Calculated properties

Compound & Case & Method & Remark & Mean bond length of O bound to 2 cations (at the face with the higher vacuum level) [Å] & Mean Bader charge of O bound to 2 cations (at the face with the higher vacuum level) [e] & Mean bond length of O bound to 3 cations (at the face with the higher vacuum level) [Å] & Mean Bader charge of O bound to 3 cations (at the face with the higher vacuum level) [e] \\
\hline
a free-standing (111) film of 2 cation layers cut from non-polar orthorhombic (Pbcn) Hf0.5Zr0.5O2 & indexed on a 4.9 × 5.7 × 5.2 Å cell, Hf and Zr in alternate planes, bare & r²SCAN+rVV10 & not checked against measurements; it may have no barrier to the lower form; only metastable & 1.99 & -1.27 & 2.13 & -1.34 \\